Os on Si's site in 4H-SiC (P63mc) (on the hexagonal site of Si, net spin 0 μB at charge 0 and 1 μB at charge -1) was studied in HISS (remark: such barriers missed their lab check, and real ones can be far lower), where its classical electron capture barrier at charge 0 from the configuration coordinate diagram equals 0.05 eV and its Marcus barrier for electron capture in charge state 0 equals 0.05 eV. the gas-phase dissociative electron attachment e⁻ + Mo(MeCp)(CO)(NO) → Mo(CO)(NO)⁻ + MeCp was studied in PBE0-D3(BJ)//ωB97X-D3(BJ) (remark: not checked against measurements), where its thermodynamic threshold energy at 0 K equals 3.18 eV. a-In-Zn-O (cation ratio In:Zn = 1:3) (non-defective) was studied in r2SCAN with semicore states (remark: such values missed their lab check, which had only other elements; a learned potential made the glass), where its average magnitude of the ¹¹⁵In quadrupole coupling constant C_Q (mean of 4 melt-quenched structures) equals 206 MHz, its ¹¹⁵In ⟨abs(C_Q)⟩ (min over 4 quenched cells) equals 193 MHz, its ¹¹⁵In ⟨abs(C_Q)⟩ (max over 4 quenched cells) equals 220 MHz and its scatter (1σ) of the mean size of the quadrupole coupling C_Q of ¹¹⁵In (over 4 quenched samples) equals 11 MHz. N-site O adjacent to an O interstitial in β-trisilicon tetranitride (charge 0, spin 1/2, on the N site with 3 Si at a mean 1.73 Å, about Cs symmetry, nucleus: Si with 4 N at 1.73 to 1.77 Å, 2.49 Å from the atom with the most spin) was studied in PBEsol on HSE06 geometries, where its local spin population from Voronoi analysis equals -0.002 electrons. a pair of neutral Li and Kr atoms in vacuum (lowest state found, E(AB) − E(A) − E(B)) was studied in scalar-relativistic MP2 (remark: not checked against measurements), where its pair interaction energy at an interatomic distance of 2.4 Å equals 0.277 eV, its pair interaction energy at an interatomic distance of 2.6 Å equals 0.191 eV, its pair interaction energy at an interatomic distance of 2.8 Å equals 0.142 eV, its pair interaction energy at an interatomic distance of 3 Å equals 0.107 eV and its pair interaction energy at an interatomic distance of 3.25 Å equals 0.074 eV. the reaction CH3CHCH* → CH3CCH* + H* on Ni/Si-terminated NiSi(111) was studied in rev-vdW-DF2 (remark: not checked against measurements), where its reaction energy at infinite separation of the adsorbed species equals 0.10 eV. ZrO2 in the tetragonal P42/nmc phase with 12.5% tin substitution on the cation sublattice (relaxed lattice parameters and positions (zero stress), one Zr28Sn4O64 SQS, no configurational averaging) was studied in PBEsol (remark: the same calculation in r2SCAN+rVV10 missed its lab check; functionals disagree widely), where its direction-averaged clamped-strain static permittivity equals 60.4, its smallest principal static relative permittivity, strain-clamped equals 19.8, its middle eigenvalue of the static dielectric tensor at fixed strain equals 73.1 and its maximum principal static dielectric constant, strain-clamped equals 88.3. an O vacancy with added N near the interface of SiO2 on Si0.5Ge0.5(001) strained to Si (distance from interface 1 into the Si0.5Ge0.5: 0.3 Å) was studied in r2SCAN (remark: one site in one model; not checked against measurements), where its passivation reaction energy relative to N2 molecules, with the Fermi level at Si0.5Ge0.5 midgap (negative if exothermic) equals -1.65 eV and its passivation reaction energy (negative if exothermic) from NH3, releasing 3/2 H2 (Fermi level at mid-gap of Si0.5Ge0.5) equals -0.66 eV. W diffusing by the vacancy mechanism in hexagonal titanium (P6_3/mmc) (substitutional on the Ti site, paired with V_Ti) was studied in optB86b-vdW on r2SCAN geometries (remark: the same calculation in r2SCAN missed its lab check on differences between solutes; a lower path may be missing), where its activation energy of diffusion with equilibrium vacancies equals 2.61 eV and its diffusion activation energy at constant vacancy concentration equals 0.43 eV. Within r2SCAN+rVV10, Ca:ZrO2 in the antipolar Pbca phase, 3.12 cation% Ca, with compensating V_O on 1.56% of O sites (on a (001) polar-phase template at -3% epitaxial strain, in its own energetically favored orientation, one Zr31CaO63 quasirandom configuration) (remark: not checked against measurements) is found to have a min(a_pc, b_pc, c_pc) of 4.913 Å, an intermediate edge length of the pseudocubic cell of 5.115 Å and a longest pseudocubic lattice constant of 5.315 Å. Within HSE06, Ba3CrN3 (P63/m) (r2SCAN structure) (remark: the structure isn't fully relaxed) is found to have a Sharvin conductance per unit area through the (0001) plane of 0.129 ×10¹⁵ S/m², a Sharvin conductance per unit area through the (10-10) plane of 0.0128 ×10¹⁵ S/m², a Sharvin conductance per unit area through the (11-20) plane of 0.0126 ×10¹⁵ S/m² and a Sharvin conductance per unit area through the (10-11) plane of 0.103 ×10¹⁵ S/m². A Mo atom (in ClMoO2; bonded to 2 O and Cl, and to 3 O of the surface) of the adsorbed product of the step MoO2Cl2 → MoO2Cl* + Cl* on clean rutile SnO2(110) surface (0.78 nm⁻² coverage) was studied in r2SCAN+rVV10 (remark: the product may have lower forms), where its length of the shortest molybdenum–oxygen bond equals 1.66 Å, its max. Mo-O bond distance equals 1.79 Å, its bonded Mo–Cl distance equals 2.48 Å, its minimum Mo–O bond distance to the substrate equals 1.93 Å, its longest adsorbate–surface Mo–O bond equals 2.45 Å and its vertical offset Δz from the highest non-H atom of the pre-adsorption surface equals 0.9 Å. wurtzite GaN with Sc on 4.17% of the cation sites (stress-free, one quasi-random Ga46Sc2N48 cell) was studied in r2SCAN+rVV10, where its average AIM (Bader) charge of Ga equals 1.66 e, its average AIM (Bader) charge of Sc equals 1.90 e and its average AIM (Bader) charge of N equals -1.67 e. Ca2TiO4 in the Ruddlesden-Popper structure (P42/ncm film, (001) orientation, biaxial strain of +2%, a ≤ b along the ideal Ruddlesden-Popper axes) was studied in PBEsol on r2SCAN+rVV10 geometries (remark: this method missed its lab check), where its aa component of the electronic dielectric tensor equals 5.12, its high-frequency dielectric constant along b equals 5.12 and its optical dielectric constant along the c axis equals 4.81. The reaction Si-H + HBr → Si-Br + H2 of one molecule with one Si-H bond in hydrogenated amorphous silicon carbon nitride (SiCN:H) with 39 at.% H (model composition Si36N22C28H54) (for cleavage of one typical Si–H bond of length 1.5 Å, Si center bound to 1 H, 1 N and 2 C, departing H bound to 1 Si) was studied in PBE0-D3(BJ) on r2SCAN+rVV10 geometries (remark: the same calculation in r2SCAN+rVV10 missed its lab check on reaction energies; the glass is a bond-switching model), where its ΔE_rxn (vs. free molecule + empty glass, by-product removed to the gas phase, negative = favourable) equals -1.05 eV. Within PBEsol on rescaled r2SCAN geometries, a free-standing (110) nanofilm (thickness 0.63 nm) of cubic rhodium aluminide (Pm-3m) (thickness: 3 atomic layers, top-side adsorbate: ordered F at 8 atoms/nm², temperature: 300 K, transport direction: [1-10]) (remark: not checked against measurements) is found to have a ballistic conductance per width G/W at -0.2 eV relative to the Fermi level of 3.56 G₀/nm, a ballistic conductance per width G/W at -0.1 eV relative to the Fermi level of 3.06 G₀/nm, a ballistic conductance per width G/W at +0.1 eV relative to the Fermi level of 3.00 G₀/nm and a ballistic conductance per width G/W at +0.2 eV relative to the Fermi level of 2.80 G₀/nm.